GGA-PBEsol predicts that the band of the symmetric Si-O stretch of OH bonded to Si (one mode per cell) at the reacting site after the step O-H* + SiMe3Cl → O-SiMe3* + HCl on amorphous SiO2 with 4.1 OH per nm² (1.5 nm² cell) (remark: such values missed their lab check in r2SCAN+rVV10; one small patch, and a learned potential made the glass; the product may have lower forms) has a harmonic frequency of 877 cm-1.
GGA-PBEsol gives the band of the rock of CH3 bonded to C (the highest in wavenumber of 4 such; one mode per cell) at the reacting site before the step O-AlMe(OiPr)* + H2O → O-Al(OH)(OiPr)* + CH4 (earlier: AlMe2(OiPr) monomer binds at O-H and loses Me as CH4) on amorphous InGaZnO4 with 6.9 OH per nm² (1.2 nm² cell) (remark: such values missed their lab check in r2SCAN+rVV10; one small patch, and a learned potential made the glass) a harmonic frequency of 1154 cm-1.
GGA-PBEsol gives the band of the twist of GeH2 bonded to two Ge (one mode per cell) at the reacting site after the step Ge2H6(g) → Ge2H5* + H* (at the two atoms of one dimer (bare Ge and bare Ge)) on otherwise H-terminated Si(001)-2×1 (2.4 nm² cell) (remark: the product may have lower forms) a harmonic frequency of 596 cm-1.
GGA-PBEsol predicts that the band of the twist of CH2 bonded to C and Ga (mixed with the rock of CH3 bonded to C; the higher in wavenumber of 2 such; one mode per cell) at the reacting site after the step O-H* + GaEt3 → O-GaEt2* + C2H6 on hydroxylated monoclinic HfO2(-111), with 2.3 terminal OH and 2.3 bridging OH per nm² (1.3 nm² cell) (remark: such values missed their lab check in r2SCAN+rVV10; the product may have lower forms) has a harmonic frequency of 1207 cm-1.
rev-vdW-DF2 gives the band of the bend of OH bonded to two Al (the 2nd highest in wavenumber of 3 such; 3 modes per cell) at the reacting site after the step Ru(chd)(CO)3 → Ru(chd)(CO)2* + CO (chd = 1,3-cyclohexadiene) on hydroxylated α-Al2O3(0001), with 15.3 bridging OH per nm² (1.4 nm² cell) (remark: such values missed their lab check in r2SCAN+rVV10; the product may have lower forms; less sure, as it couples to atoms that were held) an intensity-weighted mean harmonic frequency of 802 cm-1.
GGA-PBEsol predicts that the band of the bend of NH bonded to two Si (one mode per cell) at the reacting site after the step N-HfCl(NH2)2* + NH3 → N-Hf(NH2)3* + HCl (earlier: HfCl4 binds at N-H and loses Cl as HCl, then NH3 replaces the grafted group's Cl with NH2, releasing HCl (twice)) on β-Si$_{3}$N$_{4}$(0001) (NH$_{2}$: 6.0 nm⁻², NH: 6.0 nm⁻²) (1.5 nm² cell) (remark: such values missed their lab check in r2SCAN+rVV10; the product may have lower forms) has a harmonic frequency of 1208 cm-1.